* RbLiSiO3 (Cc): r2SCAN meta-GGA formation energy -2.59 eV per atom
* Pb2InI5 (I4/mcm): r2SCAN+rVV10 formation energy -0.66 eV per atom
* K2TlAsS3 (Cm): r2SCAN+rVV10 formation energy -0.86 eV per atom
* TlThTe (P4/nmm): DFT (PBEsol) formation energy -0.74 eV per atom
* (NH4)2CuBr3 (Pnma): r2SCAN+rVV10 formation energy -0.54 eV per atom
* MgBe(CN2)2 (C222): HSE06 hybrid DFT formation energy -0.50 eV per atom
* In2AlAsSe3 (P3m1): HSE06+D3 formation energy -0.58 eV per atom
* Rb2AuBi (Cmcm): r2SCAN+rVV10 formation energy -0.48 eV per atom
* Na8Pd3As (R-3m): r2SCAN meta-GGA formation energy -0.20 eV per atom
* rock-salt yttrium monotelluride (Fm-3m): r2SCAN+rVV10 formation energy -1.54 eV per atom
* Re2Se3S (Imm2): r2SCAN+rVV10 formation energy -0.49 eV per atom
* SrSc2Se4 (P2/m): r2SCAN+rVV10 formation energy -2.08 eV per atom
* LiSb(CO3)2 (R-3): r2SCAN meta-GGA formation energy -1.52 eV per atom
* LiTiPdIn (F-43m): r2SCAN meta-GGA formation energy -0.52 eV per atom
* NaAlSi2S6 (P3_2): r2SCAN meta-GGA formation energy -1.01 eV per atom
* KBaCo2O4 (I-4): r2SCAN+U formation energy -1.74 eV per atom
* Cs2PdTe2 (Immm): DFT (PBEsol) formation energy -0.82 eV per atom
* ZnAl (P6_3/mmc): r2SCAN meta-GGA formation energy 0.03 eV per atom
* Tc (technetium) (P6_3/mmc), spin-unpolarized: r2SCAN meta-GGA formation energy 0.00 eV per atom
* KZnP (P-6m2): r2SCAN meta-GGA formation energy -0.58 eV per atom
* Ba2WO5 (P4mm): r2SCAN meta-GGA formation energy -2.86 eV per atom
* ThAuSi (I4_1md): r2SCAN meta-GGA formation energy -0.85 eV per atom
* CoVO4 (Cmmm): HSE06 hybrid DFT formation energy -1.75 eV per atom
* umangite (Cu3Se2): r2SCAN meta-GGA formation energy -0.19 eV per atom [lab value: formation enthalpy -96.8 kJ/mol (298.15 K, mean of direct synthesis calorimetry and electrochemical cell results)]
* CsIr2In6Ga3 (P6/mmm): r2SCAN meta-GGA formation energy -0.39 eV per atom
* NbP5O15 (C2): r2SCAN meta-GGA formation energy -2.28 eV per atom
* ReOs3 (P6_3/mmc): r2SCAN meta-GGA formation energy -0.09 eV per atom
* BrCl (bromine monochloride) (P4_122): r2SCAN+D4 formation energy -0.10 eV per atom
* BaTe4O12 (Im-3): r2SCAN meta-GGA formation energy -1.12 eV per atom
* CsAl2OF5 (I-4m2): HSE06 hybrid DFT formation energy -3.41 eV per atom
* MgTeCl6 (R-3): r2SCAN+rVV10 formation energy -1.33 eV per atom
* KTlAl2Te4 (I-4): r2SCAN meta-GGA formation energy -0.71 eV per atom